{"compound": "gaseous Si(OMe)3(Me-amd)⁺", "system": "doublet, cation of: (N,N'-dimethylacetamidinato)trimethoxysilane", "method": "ωB97X-D3(BJ)", "Hirshfeld charge q(Si) [e]": 0.58, "lowest Hirshfeld charge on a single methoxo ligand [e]": -0.08, "highest Hirshfeld charge on a methoxy ligand [e]": -0.06, "summed Hirshfeld atomic charges of the N,N'-dimethylacetamidinato ligand [e]": 0.63, "Hirshfeld spin density on Si": 0.00, "Hirshfeld α − β electron population on each methoxo ligand": 0}